formula  space group  method  c44 [GPa]  Poisson's ratio (Hill)  longitudinal wave speed c_L in a polycrystal [km s⁻¹]  shear sound speed (polycrystalline) [km s⁻¹]  elastic Debye temperature θ_D [K]
RhLuH₆  R3̄m  PET-OMat-S (machine-learned potential)  22.03  0.258  4.226  2.415  401.4